First-principles data

ScAuAg (I4mm), +2% uniaxial strain along [110] by HSE12s => D(E) averaged from about 0.2 eV below to about 0.2 eV above E_F 0.297 states/eV per atom, average band velocity magnitude at E_F 6.634 10⁵ m/s, strain energy per atom 4.368 meV per atom, uniaxial normal stress (compression negative) 3.634 GPa
Zn₃MgCd₂S₆ (P1, triclinic) by GGA-PBEsol => bulk modulus B_0 68 GPa
Na₄H₄TeS₃ (P1, triclinic) by r²SCAN => polycrystalline shear wave velocity 2.059 km s⁻¹, Debye temperature (elastic) 259.9 K
γ-P₃N₅, -2% uniaxial strain along [100] by HSE => calculated band-gap energy 4.19 eV [experimental value: P3N5 (amorphous): optical gap = 5.1 eV (film, approximate value)]
HfTaIr2 (Pm) by r²SCAN+SOC => heat of formation -0.82 eV/atom
InAgCa₂Te₄ (I-42m, tetragonal) by PET-MAD-S 1.6+D3(BJ) (machine-learned potential) => bulk modulus B_0 35 GPa
Sn₆S₂SeTe₃ (C2/m, monoclinic), on the lattice of Pb6S2SeTe3 by HSE => calculated band-gap energy 0.30 eV
ordered Ca₄Sn₀.₅Ge₀.₅P (I4/mmm, tetragonal), at 3 GPa by MS-PBEl => volume 28.7 Å^3/atom